DFT results

elementary step CH₂C* → CH₂* + C* on CoAl(110) with mixed Al/Co termination / r2SCAN+rVV10//rev-vdW-DF2 (remark: not checked against measurements; the slab's lower magnetic state isn't used) / reaction energy with each species adsorbed separately: 0.62 eV
clean Ru(0001), reaction [C4H6O]H* + RuO4 → [C4H6O]ORuO2(OH)* at a full inhibitor layer of butanal (bound by butanal → C4H7O* + ½ H2; 3.8 per nm²), 1.57 nm² periodic slab model / r2SCAN+rVV10 (remark: not checked against measurements) / ΔE, separated reactants → adsorbed products: -2.44 eV
splitting of chemisorbed Al(CH₃)Cl into adsorbed Al(CH₃) and a chlorine adatom on Al-terminated RuAl(100) / r2SCAN+rVV10//rev-vdW-DF2 (remark: this method puts whole depositions too far uphill) / reaction energy with each species adsorbed separately: 0.69 eV
otherwise clean Si(001)-2×1 with one P atom substituted at the nearest equivalent top-layer site that is not bonded to the site, reaction GeH3* → GeH2* + H* (decomposition of an adsorbed fragment; the group's H moves to a surface Si atom that is three or more bonds from its site, and its Ge atom bonds to a surface P atom that is two bonds from its site) at the two atoms of one dimer (Si-GeH3 and Si-H), 2.36 nm² simulation cell / RPBE//r2SCAN+rVV10 (remark: not checked against measurements; a bare dimer is flat rather than buckled in some state) / reaction energy (ΔE_rxn): -0.03 eV / ΔE to the best-site product found: -0.84 eV
AlN(101̄0) with each topmost Al capped by one NH₂ and each topmost N by one H, etch step *Al + *NH2 + HCl(g) → *Al-Cl + NH3(g) (HCl turning NH2 into NH3), lateral cell size: 0.93 nm² / rev-vdW-DF2//r2SCAN+rVV10 (remark: not checked against measurements) / ΔE_rxn with reactants and products at infinite separation: -0.85 eV / reaction energy from separated reactants to separated products at the most favorable site found: -0.98 eV
SiH₃N(CH₃)₂(ads) → SiH₂N(CH₃)₂(ads) + H(ads) on the Mo(111) surface / optB88-vdW//rev-vdW-DF2 (remark: not checked against measurements) / reaction energy with each species adsorbed separately: -1.40 eV
splitting of chemisorbed AlBrCl into adsorbed AlCl and a bromine adatom on Al-terminated Al₃Ta(110) / r2SCAN+rVV10//rev-vdW-DF2 (remark: this method puts whole depositions too far uphill) / reaction energy with each species adsorbed separately: 0.57 eV
the reaction C2H6* → C2H5* + H* on Mo/N-terminated β-Mo2N(001) / RPBE//rev-vdW-DF2 (remark: not checked against measurements) / reaction energy with each species adsorbed separately: 0.23 eV
CH₃OH(ads) → CH₃O(ads) + H(ads) on the Ni(111) surface / r2SCAN+rVV10//rev-vdW-DF2 (remark: not checked against measurements) / reaction energy with each species adsorbed separately: -0.82 eV
InGaZnO₄ glass, reaction Ga-O + H2 → Ga-H + H-O of one molecule with one Ga-O bond, avg. over 3 typical bond sites / rev-vdW-DF2 on r2SCAN+rVV10 geometries (remark: the same calculation in r2SCAN+rVV10 missed its lab check on reaction energies; a learned potential made the glass; the search is unsure in glasses with a metal; reducing the cations instead may be far more favourable; at some sites the attacked bond doesn't fully break) / ΔE_rxn (vs. free molecule + empty glass, negative = favourable): 0.99 eV
densified amorphous SiO2, reaction Si-O + HF → Si-F + H-O of one molecule with one Si-O bond, mean over 3 typical bonds / rev-vdW-DF2 on r2SCAN+rVV10 geometries (remark: the same calculation in r2SCAN+rVV10 missed its lab check on reaction energies; the glass is a bond-switching model; at some sites the attacked bond doesn't fully break) / ΔE_rxn (vs. free molecule + empty glass, negative = favourable): 0.52 eV
the reaction cyclo[CH(SiCl)CHCHCHCH]* → (Cp)* + SiCl* on Si-terminated IrSi(011) (axes b < a < c) / r2SCAN+rVV10//rev-vdW-DF2 (remark: not checked against measurements) / reaction energy with each species adsorbed separately: 0.49 eV
CHNH₂* dissociation to CNH₂* + H* on the (110) face of the γ phase of TiAl, Al-terminated / rev-vdW-DF2 (remark: not checked against measurements) / reaction energy with each species adsorbed separately: -0.65 eV
the reaction CH2CCHCH* → CHCHCCH* + H* on Rh(111) / optB88-vdW//rev-vdW-DF2 (remark: not checked against measurements) / reaction energy with each species adsorbed separately: 0.01 eV
Si₀.₇₅Ge₀.₂₅(001)-2×1:H, reaction H* + H* → H2(g) (recombinative desorption) at the two atoms of one dimer (Si-H and Si-H), 2.41 nm² simulation cell / HSE06-D3(BJ)//r2SCAN+rVV10 (remark: not checked against measurements; one random arrangement of the alloy) / ΔE_rxn (separated products): 2.15 eV / reaction energy ΔE before by-product desorption, products adsorbed: 2.08 eV / energy of desorption of the gaseous product: 0.08 eV
*HCN → *CH + *N on the Al/Ir-terminated IrAl(110) facet / RPBE//rev-vdW-DF2 (remark: not checked against measurements) / reaction energy with each species adsorbed separately: 0.47 eV